DFT results

formula; symmetry; functional; formation energy from the elements [eV/atom]
ScNi2SiH; Cmcm; DFT-r2SCAN; -0.72
La6PtBr10; No. 2; r²SCAN+rVV10; -1.98
RhVO4; Cmmm; DFT-r2SCAN; -1.80
Ba3Pd2Bi7; No. 65; r²SCAN+rVV10; -0.67